With r2SCAN, we obtain for IrSn (P21/c) an average distance from the Sn site to its 8 nearest neighbors of 2.823 Å. With PBEsol, we obtain for monoclinic SnV2Te4 (C2/m) an average distance from the Sn site to its 8 nearest neighbors of 3.256 Å.